## SrMnCrThO6 [P-1]
r2SCAN+U results
formation energy: -3.03 eV/atom

## TlSnSbSe3 [P-1, triclinic]
r2SCAN+rVV10 results
formation energy: -0.41 eV/atom

## KB2PO6 [P21, monoclinic]
r2SCAN meta-GGA results
formation energy: -2.47 eV/atom

## high-cristobalite AlPO4
DFT (PBE) results
formation energy: -2.61 eV/atom
expt.: AlPO4 (berlinite, P3121): formation enthalpy = -1733.4 kJ/mol (298.15 K)

## CaH2B2O5 [I-42m]
r2SCAN meta-GGA results
formation energy: -2.26 eV/atom

## RbAg2As [I41/amd, tetragonal]
HSEsol results
formation energy: -0.15 eV/atom

## ThV2O7 [P63/mmc, hexagonal]
r2SCAN+U results
formation energy: -2.92 eV/atom

## LiCo2O3 [C2/m, monoclinic]
HSE06 hybrid DFT results
formation energy: -1.58 eV/atom

## CaCN2 [I4/mcm, tetragonal]
r2SCAN meta-GGA results
formation energy: -0.93 eV/atom
expt.: CaCN2 (R-3m): formation enthalpy = -84 kcal/mol, or -0.911 eV/atom (298 K)

## NaPdTl [Pmmm, orthorhombic], spin-paired calculation
r2SCAN meta-GGA results
formation energy: -0.20 eV/atom

## ZnMnS2 [P3m1, trigonal]
HSE06+D3 results
formation energy: -1.12 eV/atom

## KNiCoTe2 [I-4m2, tetragonal]
r2SCAN meta-GGA results
formation energy: -0.41 eV/atom

## Te7SCl2 [P1, triclinic]
r2SCAN+D4 results
formation energy: -0.13 eV/atom

## Cs2InGaBr6 [Fm-3m, cubic]
rev-vdW-DF2 results
formation energy: -1.22 eV/atom

## cubic antiperovskite Sr3SnO
HSE06 hybrid DFT results
formation energy: -1.57 eV/atom

## Cs2AlH3 [P63mc, hexagonal]
r2SCAN meta-GGA results
formation energy: -0.24 eV/atom